{"formula": "polar orthorhombic Hf₀.₅Zr₀.₅O₂ (space group Pca2_1) with 6.25% of the cations replaced by Y and 3.12% of the anions replaced by F", "case": "stress-free, one quasi-random Hf15Zr15Y2O62F2 cell, single domain, axis 1 the long one and 3 along the polarization as counted from fluorite", "xc": "LDA", "remark": "not checked against measurements", "piezoelectric constant e33 [C/m²]": -1.53, "piezoelectric constant e31 [C/m²]": -1.14, "piezoelectric constant e32 [C/m²]": -1.46, "piezoelectric constant e15 [C/m²]": -0.16, "piezoelectric constant e24 [C/m²]": 0.72}
{"formula": "gas-phase reaction BiH → Bi + H", "xc": "PBE0-D3(BJ)", "remark": "spin-orbit coupling is treated only roughly", "Bi-H distance to the leaving ligand in the reactant [Å]": 1.792, "total Wiberg-Mayer bond order to the leaving ligand": 0.99, "relaxed force constant of the bond that breaks [N/m]": 194, "Bader charge on the leaving ligand in the reactant [e]": -0.29, "electronic dissociation energy to unrelaxed fragments [kJ/mol]": 231}
{"formula": "otherwise H-covered 3C-SiC(001)-2×1", "case": "band of the bend of SiH bonded to two C and Si (the higher in wavenumber of 2 such; one mode per cell) at the reacting site after the step C2H2(g) → C2H2* (at the two atoms of one dimer (bare Si and bare Si)), 1.5 nm² cell", "xc": "r²SCAN+rVV10", "remark": "not checked against measurements; the product may have lower forms; less sure, as it couples to atoms that were held", "infrared intensity (per cell, field normal to the surface) [km/mol]": 0.0}
{"formula": "Sc-doped wurtzite AlN with Sc on 41.7% of cation sites, filling adjacent (0001) planes one after another", "case": "stress-free, Al28Sc20N48 cell, uniform polarization reversal through the layered hexagonal structure", "xc": "r²SCAN+rVV10", "remark": "not checked against measurements", "switching barrier [meV per formula unit]": 52.2, "energy of the reversed state relative to the start, with the dopants left in place [meV per formula unit]": -8.1}
{"formula": "gas-phase dissociative ionization e⁻ + AuMe2(PMe3) → AuMe2 + PMe3⁺ + 2 e⁻", "xc": "PBE0-D3(BJ)//ωB97X-D3(BJ)", "remark": "not checked against measurements", "thermochemical threshold energy at 0 K [eV]": 8.76}
{"formula": "the reactant complex of the gas-phase abstraction Pt(MeCp)(CH3)3 + Cl → Pt(cyclo[C(CH2)CHCHCHCH])(CH3)3 + HCl", "case": "doublet", "xc": "PW6B95-D3(BJ)//ωB97X-D3(BJ)", "remark": "not checked against measurements", "enthalpy at 298 K relative to the separated reactants [kJ/mol]": -119.3}
{"formula": "O vacancy in the vicinity of the a-SiO₂/a-Al₂O₃ interface", "case": "2.6 Å into the amorphous Al2O3 from interface 1, at a site bonded to 3 Al", "xc": "r2SCAN", "remark": "one site in one model; a nearby site is lower; a lower state of another sort isn't counted; not converged with the cell's size; a lower structure may be missing; the same calculation in HSE06 missed its lab check", "transition level above valence band of amorphous Al2O3 (+2/+1) [eV]": 1.91}
{"formula": "the gas-phase dissociation Ru(acac)(CO)⁺ → Ru(acac)⁺ + CO", "case": "acac: acetylacetonato", "xc": "ωB97M-V//ωB97X-D3(BJ)", "remark": "not checked against measurements", "dissociation energy at 0 K [eV]": 1.68}
{"formula": "Cl interstitial in amorphous In-Ga-O (In:Ga = 3:1)", "case": "at a site where it rests at charge -1 as a chloride ion, with Cl bonded to In at 2.58 Å, In at 2.63 Å, In at 2.69 Å, In at 2.95 Å, Fermi level at the conduction band minimum, against ½Cl2", "xc": "DD-PBE0", "remark": "a learned potential made the glass; not checked against measurements; one site in one model; includes a lasting rearrangement of the glass", "formation energy (charge -1) [eV]": -0.38}
{"formula": "cell of 16 MgO formula units in the NaCl structure with 2 Be substituting for Mg", "case": "one quasi-random cell, (111) film at -2% biaxial strain, space group P1, pseudocubic axes a ≤ b ≤ c", "xc": "LDA", "remark": "not checked against measurements; includes local shifts around the defects", "mean polar displacement of Mg along a [Å]": 0.006, "mean polar displacement of Mg along b [Å]": 0.022, "mean polar displacement of Mg along c [Å]": 0.022, "ionic polarization from formal charges [μC/cm²]": 16.5}
{"formula": "reaction Al(N(CH3)2)(iPr-amd)* → Al(N(CH3)2)* + iPr-amd* on Al/Co-terminated CoAl(110)", "case": "iPr-amd: N,N'-diisopropylacetamidinate", "xc": "harmonic transition-state theory on RPBE//rev-vdW-DF2", "remark": "the program warned about an electronic state", "log10 of the forward rate constant in s⁻¹ (200 °C)": -3.6, "log10 of the forward rate constant in s⁻¹ (300 °C)": -0.8, "log10 of the forward rate constant in s⁻¹ (400 °C)": 1.2, "log10 of the backward rate constant in s⁻¹ (300 °C, per site at unit coverages)": 7.4}
{"formula": "gas-phase reaction SiMe2Cl2 → SiMeCl2 + Me", "xc": "r²SCAN-D4//PBE0-D3(BJ)", "bond dissociation enthalpy at 298 K [kJ/mol]": 359.8}
{"formula": "Sn(NMe2)4 adsorbed on Si(111), with one H on each top Si atom", "case": "coverage 0.87 per nm², intact", "xc": "r²SCAN+rVV10", "deformation energy of the surface [eV]": 0.01, "deformation energy of the adsorbate [eV]": 0.00, "interaction energy of the deformed adsorbate and surface [eV]": -0.48, "nonlocal dispersion term of the adsorption energy [eV]": -0.43}
{"formula": "SiOCH, modeled as methylated amorphous SiO₂ with 2.8 Si-CH₃ and 1.4 OH per nm²", "case": "reaction O-H* + Hf(OiPr)4 → O-Hf(OiPr)3* + iPrOH (Hf(OiPr)4 = tetraisopropoxohafnium), 1.45 nm² cell, gas at 10 Pa", "xc": "transition-state theory on r²SCAN+rVV10", "remark": "this method missed its lab check on sticking probabilities; one patch of a glass that a learned potential made; the slab may have a lower form", "Arrhenius activation energy of the reaction from the adsorbed state (250 °C) [eV]": 0.12, "log10 of the prefactor of the reaction from the adsorbed state in s⁻¹ (250 °C)": 13.1, "log10 of the rate constant of the reaction from the adsorbed state in s⁻¹ (250 °C)": 11.9, "log10 of the reverse rate constant in s⁻¹ (250 °C)": 7.4, "log10 of the reaction probability per collision (250 °C)": 0.0}
{"formula": "W(110) with adsorbed Al(CH₃)F", "xc": "rev-vdW-DF2", "remark": "this method missed its lab check; some starts fell apart, so it may be short-lived", "formation energy (against Al(s), CH4(g), HF(g) and H2(g)) [eV]": -2.20}
{"formula": "[Fe(H₂O)₆]³⁺ + C₂H₄N₄ ⇌ [Fe(C₂H₅N₄)(OH)(H₂O)₄]³⁺ + H₂O in water", "case": "ligand, in any protonation state: 3-amino-1,2,4-triazole", "xc": "PBE0-D3(BJ)/SMD//B3LYP-D4 with 12 explicit outer waters", "remark": "the same calculation in ωB97M-V/SMD missed its lab check; the method's mean absolute error on like measurements is 2.2 log units", "log10 of the binding constant at 25 °C": 1.5}
{"formula": "AgLuSi", "sg": "No. 189", "case": "r2SCAN structure", "xc": "PBEsol", "ballistic conductance per area (across the (0001) plane) [×10¹⁵ S/m²]": 0.146, "ballistic conductance per area (across the (10-10) plane) [×10¹⁵ S/m²]": 0.0944, "ballistic conductance per area (across the (11-20) plane) [×10¹⁵ S/m²]": 0.0918, "ballistic conductance per area (across the (10-11) plane) [×10¹⁵ S/m²]": 0.137}
{"formula": "Heusler AlPd₂Zr", "sg": "No. 225", "xc": "RPBE", "remark": "not checked against measurements; the lattice has imaginary phonons at 295 K in one or more functionals", "Fermi surface area summed over both spins [Å⁻²]": 27.0, "mean Fermi velocity [×10⁵ m/s]": 4.50, "density of states at the Fermi level [states/(eV atom)]": 0.704}
{"formula": "gaseous CFClI", "case": "name: chlorofluoroiodomethyl radical", "xc": "r²SCAN-D4//ωB97X-D3(BJ)", "adiabatic ionization energy [eV]": 7.92}
{"formula": "N_O defect in a-Ga-Zn-O (Ga/Zn = 2/1)", "case": "at an O site originally bonded to Ga at 1.85 Å, Ga at 1.92 Å, Zn at 2.20 Å, Zn at 2.24 Å", "xc": "r2SCAN", "remark": "a learned potential made the glass; not checked against measurements, and a related check on crystals missed; the RPA puts such levels lower in energy; one site in one model; may include the glass's own relaxation", "transition level below conduction band (+1/-1) [eV]": 1.23}
{"formula": "amorphous In-Ga-Zn oxide (In:Ga:Zn = 3:1:2)", "case": "Ga atom (bonded to 4 O at 1.83 to 1.90 Å) (the lower in coupling of 2 such), defect-free, quenched sample 7", "xc": "HSE06 on r²SCAN geometries", "remark": "such values missed their lab check; a learned potential made the glass", "quadrupole coupling C_Q of ⁷¹Ga [MHz]": 13.3}
{"formula": "gaseous SnH3Br", "case": "name: bromotrihydridotin", "xc": "ωB97X-D3(BJ)", "zero-point energy [eV]": 0.587, "lowest harmonic wavenumber [cm-1]": 274, "highest harmonic wavenumber [cm-1]": 2018}
{"formula": "hydroxylated monoclinic ZrO₂(1̄11) slab carrying 4.5 bridging OH groups per square nanometer", "case": "band of the O-H stretch of OH bonded to two Zr (the lower in wavenumber of 2 such; one mode per cell) at the reacting site after the step O-H* + MoO2Cl2 → O-MoO2Cl* + HCl, 1.3 nm² cell", "xc": "rev-vdW-DF2", "remark": "the product may have lower forms", "mean length of the stretching bonds [Å]": 0.974}
{"formula": "amidine formation on Ir(111) via Me-amd(ad) + CH₃OH(ad) → HMe-amd(ad) + CH₃O(ad)", "case": "HMe-amd: N,N'-dimethylacetamidine, Me-amd: N,N'-dimethylacetamidinate", "xc": "harmonic transition-state theory on optB88-vdW//rev-vdW-DF2", "remark": "the same calculation in rev-vdW-DF2 missed its lab check on barriers", "log10 of the forward rate constant in s⁻¹ (200 °C, per site at unit coverages)": 7.1, "log10 of the forward rate constant in s⁻¹ (300 °C, per site at unit coverages)": 7.8, "log10 of the forward rate constant in s⁻¹ (400 °C, per site at unit coverages)": 8.4}